Crystal & System & Method & Remark & Result \\
\hline
SiO2(101) surface in the α-cristobalite phase with a silanol number of 4.9 OH/nm² (single silanols) & etch step (*O)3SiBr + HCl(g) → (*O)2SiBrCl + *OH (HCl breaking the Si-O back bond), 1.63 nm² cell & r²SCAN+rVV10 & - & highest occupied level of the slab (before the step, relative to vacuum) -7.97 eV; lowest unoccupied level of the slab (before the step, relative to vacuum) -1.59 eV; change in the cell's outward dipole (at the transition state, from the surface before the step) -0.12 e Å \\
a-InGaZnO4 & Ga atom (with a share of the trapped electrons; neighbours O at 1.91 and 1.98 Å; nearest metal Zn at 2.57 Å; 2.39 Å from the defect) at an O vacancy holding one H (charge -1; as H on metal; the missing O was bonded to 3 In and 1 Ga; nearest metals In at 2.1 Å, In at 2.3 Å, Ga at 2.4 Å, In at 2.6 Å and Ga at 3.7 Å) & LAK on r²SCAN geometries & such values missed their lab check; a learned potential made the glass; metals trap two of the electrons, and in HSE06 such forms are almost never as stable as charge +1; the sign means little, as η is near 1 & quadrupole coupling C_Q of ⁷¹Ga -41.9 MHz; field-gradient asymmetry η 0.91 \\